Task: estimate the PBEsol on rescaled r²SCAN geometries result for the Ti-S complex formed by replacing two Cu atoms with one Ti and one S in cubic copper (Cu) in Fm-3m (supercell with 108 lattice sites) (remark: not checked against measurements; only an order of magnitude, with no vibrational entropy).
Answer: log10 of the equilibrium association constant K = [XY]/([X][Y]) in dilute solution at 100 °C (pair and free-solute concentrations per host atom) 5.6 and log10 of the equilibrium association constant K = [XY]/([X][Y]) in dilute solution at 400 °C (pair and free-solute concentrations per host atom) 3.6